First-principles data

Li + Ar system (two neutral atoms in free space), pair energy minus the sum of the isolated-atom energies, lowest state found by scalar-relativistic ωB97M-V (remark: not checked against measurements) -> interaction energy (1.2 Å apart) 12.02 eV, interaction energy (1.3 Å apart) 8.078 eV, interaction energy (1.4 Å apart) 5.411 eV, interaction energy (1.5 Å apart) 3.628 eV, interaction energy (1.6 Å apart) 2.445 eV, interaction energy (1.8 Å apart) 1.155 eV